Q: What does PBE give for InBSb2 (R3m) (at 2 GPa)?
A: The average Fermi velocity is 7.291 10⁵ m/s.

Q: What does PBEsol give for CaTl3 (Pm-3m) (remark: doubtful)?
A: The average Fermi velocity is 9.033 10⁵ m/s.

Task: estimate the PBEsol result for orthorhombic ordered Ta0.5Nb0.5As0.5P0.5 (#44) (+2.4% equibiaxial strain in (001)) (remark: doubtful).
Answer: average Fermi velocity 3.190 10⁵ m/s

Task: estimate the r2SCAN+rVV10 result for rhombohedral ZrBr (#166).
Answer: average Fermi velocity 1.764 10⁵ m/s

Task: estimate the WC result for cubic BiSn (#225) (remark: doubtful).
Answer: average Fermi velocity 12.87 10⁵ m/s

Q: What does WC give for RuFeCoSi (F-43m)?
A: The average Fermi velocity is 3.208 10⁵ m/s and the maximum local spin moment is 2.878 μ_B.

Q: What does SCAN give for trigonal SnEuN2 (#156)?
A: The average Fermi velocity is 0.933 10⁵ m/s and the maximum local spin moment is 6.403 μ_B.

Task: estimate the PBEsol result for L12 FeNi3 (+2% equibiaxial strain in (001)) (remark: doubtful).
Answer: average Fermi velocity 2.844 10⁵ m/s

Task: estimate the SCAN result for cubic Zn (#225) (remark: doubtful).
Answer: average Fermi velocity 13.90 10⁵ m/s

Q: What does PBEsol give for orthorhombic ordered NbAs0.5P0.5 (#44) (biaxially strained by +2% in the (100) plane, cell otherwise fixed) (remark: doubtful: the k-mesh, or the interpolation on it, may be too coarse)?
A: The average Fermi velocity is 3.232 10⁵ m/s.

Q: What does PBEsol give for trigonal Ga2Au (#164) (remark: doubtful)?
A: The average Fermi velocity is 10.83 10⁵ m/s.

Task: estimate the PW91 result for orthorhombic AgMo (#65) (remark: doubtful).
Answer: average Fermi velocity 5.028 10⁵ m/s

Q: What does LDA give for hexagonal ZrMoN2 (#187) (remark: doubtful)?
A: The average Fermi velocity is 2.696 10⁵ m/s.

Task: estimate the revTPSS result for rock-salt HoAs (-3% equibiaxial strain in (110)) (remark: not the ground state).
Answer: average Fermi velocity 1.418 10⁵ m/s and maximum local spin moment 3.734 μ_B

Q: What does LDA give for rock-salt CeSb (biaxially strained by +2% in the (001) plane, cell otherwise fixed)?
A: The average Fermi velocity is 0.474 10⁵ m/s and the maximum local spin moment is 1.121 μ_B.
In experiments on unstrained CeSb (NaCl structure, Fm-3m), the ordered moment is 2.06 μB (for Ce).

Task: estimate the r2SCAN result for Al (remark: doubtful).
Answer: average Fermi velocity 15.16 10⁵ m/s